First-principles data

RhMnNi2Se8 (C2/m), at 1 GPa | r²SCAN (remark: not the ground state) | magnetic moment per atom: 0.2 μB per atom